DFT results

Formula & Symmetry & System & Method & Largest screened d-shell local moment in the paramagnetic phase [μB] & Largest equal-time local magnetic moment of any d shell [μB] & Effective mass enhancement \\
\hline
Ta$_{2}$CoIr$_{3}$ & #166 & - & PBEsol+DMFT & 0.424 & 1.518 & 1.201 \\
TaZrMn4 & F-43m & - & PBEsol+DMFT & 0.753 & 2.142 & 1.730 \\
Rh$_{2}$In$_{3}$ & #164 & under uniaxial strain of -2.4% in the [0001] direction & PBEsol+DMFT & 0.048 & 1.128 & 1.082 \\
V2Ni2GeSi & P4mm & - & PBEsol+DMFT & 0.406 & 1.952 & 1.412 \\